We ran PBEsol on TaNbW₂C₃ in R3m and found that its volume is 11.6 Å³/atom.

When GeSeS in P-4m2 is calculated with r2SCAN+D3(BJ), the volume is 23.8 Å³/atom.

We ran r2SCAN+D3(BJ) on CaS2C2O6F6 in R-3 (remark: doubtful: the pseudopotential, basis or grid may have caused an error) and found that its volume is 14.5 Å³/atom.

When MgS₂ in Pa-3 is calculated with rSCAN, the volume is 18.9 Å³/atom.